DFT results

## tetragonal MgTi2ON2 (#139)
r²SCAN results
magnetic moment: 0.0 μB/atom

## monoclinic vanadium pentoxide (V2O5) (#12)
r2SCAN+D4 results
bulk modulus: 73 GPa
measured: V2O5 (Pmmn): bulk modulus = 50 GPa

## tetragonal ordered BeTe0.75Se0.25 (#121), point defect Sb_Te
r2SCAN, against HSE06's band edges results
defect's acceptor level, above the valence-band top: 0.85 eV
defect's deepest level, from the nearer band edge: 0.85 eV
peak energy of the acceptor's emission: 1.63 eV
defect's classical barrier to capture: 2.33 eV

## monoclinic Ac3AlO6 (#14)
r²SCAN results
magnetic moment: 0.0 μB/atom

## KBaCuTeO6 (Imm2), (001) surface
r2SCAN+rVV10 results
remark: perhaps lowered by a distortion
surface energy: 0.6 J/m2

## monoclinic AlP6N11 (#12)
r2SCAN+rVV10 results
magnetic moment: 0.0 μB/atom

## Ba3AlO4F (I4/mcm), (101) surface
band alignment in G0W0 (on r2SCAN's bands) results
remark: about 2.0 eV less on a face of like energy
ionisation energy by G0W0 at the most stable face: 6.09 eV
electron affinity by G0W0: -0.29 eV

## orthorhombic LaI2Br (#63)
r2SCAN+rVV10 results
magnetic moment: 0.0 μB/atom

## Nb2Mo2O11 (P21212)
r²SCAN results
bulk modulus: 132 GPa

## BeGeAs2 (Pca21), interstitial H
r2SCAN, against HSE06's band edges results
defect's donor level, below the conduction-band bottom: 0.64 eV
defect's deepest level, from the nearer band edge: 0.62 eV
defect's acceptor level, above the valence-band top: 0.62 eV
formation energy of interstitial H⁺ at the valence-band top: 1.57 eV

## (111) cubic Cs2TlBiO3 surface (#198)
r²SCAN results
surface energy: 0.3 J/m2

## (103) tetragonal Pb15RhS32 surface (#79)
r²SCAN results
surface energy: 0.3 J/m2

## orthorhombic dimolybdenum phosphide (Mo2P) (#62), (101) surface plane
r²SCAN results
work function: 4.6 eV

## (001) tetragonal MgIn4 surface (#139)
r2SCAN+rVV10 results
work function: 4.1 eV

## LaY2Al5O12 (I41/acd)
r²SCAN results
volume: 11 Å³/atom

## (100) monoclinic Cr5Se8 surface (#12), slab: large
BEEF-vdW, on RPBE's structures results
adsorption energy of H by BEEF-vdW: -0.33 eV
adsorption energy of OH by BEEF-vdW: 0.66 eV
adsorption energy of H less that of OH by BEEF-vdW: -0.99 eV